compound & functional & remark & BDE at 0 K [eV] \\
\hline
gas-phase dissociation GeHEt3 → GeEt3 + H & PBE0-D3(BJ)//ωB97X-D3(BJ) & not checked against measurements & 3.48 \\
gas-phase dissociation Si(OH)3(OEt) → Si(OH)2(OEt) + OH & ωB97M-V//ωB97X-D3(BJ) & not checked against measurements & 5.92 \\